With HSE06+D3, we obtain for epsilon-indium monoselenide (+0.8% strain applied along the [0001] axis) a cell volume per atom of 30.3 A^3/atom.
With r²SCAN, we obtain for HfZr2TiO8 (space group Pm) a cell volume per atom of 19.9 A^3/atom.
With r²SCAN, we obtain for Hf3TiPd2 (space group P4mm) ((001) plane strained biaxially by -1.6%) a cell volume per atom of 18.4 A^3/atom.
With LAK, we obtain for TiV2Ir (space group P42/mmc) a cell volume per atom of 14.5 A^3/atom.
Calculations on Ba2ZnCuP2 (space group P-6m2) with PET-OMat-S (machine-learned potential) yield a cell volume per atom of 24.5 A^3/atom.
With LDA, we obtain for InAl2GaAsBi3 (space group Pm) (pressurized to 3 GPa) a cell volume per atom of 28.2 A^3/atom.
Calculations on CaCu (space group Cmcm) with PBEsol yield a cell volume per atom of 22.8 A^3/atom.
With PBEsol, we obtain for Hf2ZrNi (space group P4/mmm) a cell volume per atom of 18.5 A^3/atom.
Calculations on SnGe7Si4 (space group P1) ((001) plane strained biaxially by +1.6%) with PBEsol yield a cell volume per atom of 23.2 A^3/atom.
Calculations on Y3AlIn2O9 (space group Cc) with MACE-MPA-0 (machine-learned potential) yield a cell volume per atom of 13.6 A^3/atom.
With TM, we obtain for Ga2AlNP2 (space group P3m1) a cell volume per atom of 17.1 A^3/atom.
With CHGNet 0.3.0 (machine-learned potential), we obtain for ScMnAsO (space group P4/nmm) a cell volume per atom of 15.7 A^3/atom.